Q: What does mBEEF give for Ba2CuAuO4 [P4/mmm, tetragonal]?
A: The density of states within about 0.2 eV of the Fermi level is 0.735 states/eV per atom, the spin polarisation near the Fermi level is 1.25 % and the largest spin moment on one atom is 0.244 μB.